Computed values

aqueous species MoO$_2$(C$_6$H$_4$O$_2$)(C$_6$H$_5$O$_2$)(H$_2$O)⁻, distorted octahedral, singlet, ligand bound by 3 phenolic O, protonated at phenolic O; ligand, in any protonation state: catecholate
functional: ωB97M-V/SMD//B3LYP-D4 with no outer waters
net atomic charge of molybdenum from intrinsic atomic orbitals: 1.85 e
IAO fragment charge of the C$_6$H$_5$O$_2$ ligand: -0.54 e
IAO fragment charge of the C$_6$H$_4$O$_2$ ligand: -1.08 e
average partial charge on an oxo oxygen atom from intrinsic atomic orbital analysis: -0.66 e
IAO-derived charge of the aquo ligand: 0.09 e
partial charge on the most positive H atom from intrinsic atomic orbital analysis: 0.423 e

water-solvated [MoO$_2$(C$_2$HO$_4$)$_2$(C$_2$H$_2$O$_4$)] complex, distorted octahedral, singlet, ligand bound by 4 carboxyl O, protonated at carboxyl O ×4; ligand, in any protonation state: oxalate
functional: ωB97M-V/SMD//B3LYP-D4 with no outer waters
net atomic charge of molybdenum from intrinsic atomic orbitals: 1.87 e
IAO fragment charge of the C$_2$H$_2$O$_4$ ligand: 0.07 e
mean IAO group charge of a coordinated C$_2$HO$_4$ unit: -0.47 e
average partial charge on an oxo oxygen atom from intrinsic atomic orbital analysis: -0.50 e
partial charge on the most positive H atom from intrinsic atomic orbital analysis: 0.458 e